Computed values

Crystal	Theory	Binding energy E_bind [eV]	Memory window (MW) [V]	log10 of the retention time in seconds	log₁₀(t_erase/s)
threefold vacancy beside Sc in HfO2, 4 nm on 3.45 nm of SiO2	VASP (PBEsol, Makov-Payne)	0.920	3.84	6.46	-2.23